CaCuIn2 (Cmcm) was studied in r2SCAN, where its mean on-site interatomic force constant (IFC) for Ca equals 60 N/m, its mean on-site interatomic force constant (IFC) for Cu equals 67 N/m and its mean on-site interatomic force constant (IFC) for In equals 80 N/m.

Within r2SCAN+U, BaMnTeO$_6$ (P312) is found to have a mean on-site interatomic force constant (IFC) for Ba of 87 N/m, a mean on-site interatomic force constant (IFC) for Mn of 479 N/m, a mean on-site interatomic force constant (IFC) for Te of 724 N/m and a mean on-site interatomic force constant (IFC) for O of 233 N/m.

HfFeRuGe (F$\bar{4}$3m) was studied in r2SCAN, where its mean on-site interatomic force constant (IFC) for Hf equals 272 N/m, its mean on-site interatomic force constant (IFC) for Fe equals 166 N/m, its mean on-site interatomic force constant (IFC) for Ru equals 251 N/m and its mean on-site interatomic force constant (IFC) for Ge equals 146 N/m.

Ca$_2$ZrSi$_4$O$_{12}$ (P2$_1$/m) was studied in r2SCAN, where its mean on-site interatomic force constant (IFC) for Ca equals 105 N/m, its mean on-site interatomic force constant (IFC) for Zr equals 394 N/m, its mean on-site interatomic force constant (IFC) for Si equals 766 N/m and its mean on-site interatomic force constant (IFC) for O equals 331 N/m.